First-principles data

TiMo (C2/m), (110) surface, 9.8 Å film by PET-OMat-S (machine-learned potential) -> surface energy σ 2.3 J/m^2
NbW2CrP2 (P4mm, no. 99), neutral tungsten-on-niobium antisite, 24-atom cell, from the pure elements by PBE -> defect formation energy 0.7 eV
carborundum (SiC) (P3m1, no. 156), (11-20) slab, 7.7 Å film by PBEsol -> WF 5.0 eV; vs lab value: SiC (phase not stated): work function = 3.5 eV (thermionic emission)
GaAl6BP8 (P-42m), neutral P vacancy (next to 1 B), 32-atom cell, from the pure elements by MACE-MPA-0 (machine-learned potential) -> defect formation energy 2.7 eV
IrCuAl4 (R-3m, no. 166), silver substitutional on iridium, 1 in 4 by PBEsol (remark: doubtful: it includes the strain energy of another functional's geometry) -> ΔE_sub 1.9 eV
manganese aluminum germanide (MnAlGe), thin (100)-oriented layer, about 8 Å thick, with Fe for the outermost Mn by PBEsol -> density of states within about 0.2 eV of the Fermi energy 0.609 states/eV per atom, spin polarization around the Fermi energy -13.25 %, largest local magnetic moment (spin contribution) 2.155 μ_B
K3NaTeSeO8 (P3m1, no. 156) by r2SCAN+rVV10 -> volume 16 Å^3/atom
Cd2ZnS2Se (Imm2, no. 44) by PBEsol -> volume 24 Å^3/atom
TaNbRu6 (P4/mmm, no. 123), iridium substitutional on ruthenium (next to 8 Ru and 4 Ta), 1 in 24 by PET-OMat-S (machine-learned potential) -> ΔE_sub -0.8 eV
cubic strontium hafnium oxide (Pm-3m, no. 221), neutral strontium monovacancy, 40-atom cell, from the pure elements by LDA (remark: doubtful: it includes the strain energy of another functional's geometry) -> defect formation energy 8.9 eV
In4Ga2AsP2Sb3 (P1, no. 1) by HSE06 (remark: doubtful: it includes the strain energy of another functional's geometry) -> formation energy referenced to the C2 phases of In4Ga2P3Sb3 and In4Ga2As3Sb3 -0.280 meV/atom
In4O3Te3 (Cm, no. 8) by PBEsol -> lattice parameter along the a axis 13.74 Å, cell parameter along the b axis 4.173 Å, c-axis lattice parameter 7.957 Å, mass density 6.493 g cm⁻³, avg. NN distance rNN 2.342 Å, ∠(a, c) of the conventional cell 93.52 °
BaSrZrTiO6 (F-43m, no. 216) by r²SCAN -> hole conductivity effective mass (directional harmonic mean) 1.244 mₑ
beta-LiAsSe2, (010) slab, 13.5 Å film by HSE06+D3(BJ) -> E_vac − E_VBM 5.5 eV
cadmium indium oxide (CdIn2O4) (I41/amd, no. 141) by PBEsol -> lattice parameter along the a axis 6.511 Å, c-axis lattice parameter 9.207 Å
Li2ClF (P4/mmm, no. 123), (110) slab, 7.1 Å film by r²SCAN -> E_vac − E_VBM 7.7 eV